ωB97X-D3(BJ) run on the gas-phase protolysis RuCl2(CO)3 + N2H4 → Ru(NH2NH)Cl(CO)3 + HCl finished: singlet TS entropy with respect to the isolated reactants (step 2 of 2, 298 K, 1 bar) = -164.1 J/(mol K), ΔZPE‡ relative to separated reactants (singlet path, step 2 of 2) = -3.5 kJ mol⁻¹